First-principles data

| Compound | System | Theory | Remark | Defect-induced O 1s BE shift in the initial-state approximation (one atom, 1.0 Å from the defect center) [eV] | Defect-induced O 1s BE shift in the initial-state approximation (one atom, 2.0 Å from the defect center) [eV] | Defect-induced Ga 2p BE shift in the initial-state approximation (one atom, 2.2 Å from the defect center) [eV] | Defect-induced Zn 2p BE shift in the initial-state approximation (one atom, 2.3 Å from the defect center) [eV] | Defect-induced Zn 2p BE shift in the initial-state approximation (one atom, 2.5 Å from the defect center) [eV] | Defect-induced O 1s BE shift in the initial-state approximation (one atom, 2.8 Å from the defect center) [eV] |
|---|---|---|---|---|---|---|---|---|---|
| amorphous HfO2 on an amorphous InGaZnO4 substrate | interstitial H (charge +1; 1.0 Å into the amorphous InGaZnO4 from the interface; nearest its centre are H at 0.0 Å, O at 1.0 Å and O at 2.0 Å) in a stack | PBEsol on HSE06 geometries | atoms' shifts narrowly missed their lab check; one small model of the interface | 1.75 | 0.39 | 0.61 | 0.51 | 0.34 | 0.31 |